According to PBEsol, ordered TaNbGe0.5Si0.5 (P4mm) has a mean atomic volume of 16.4 Å³ per atom.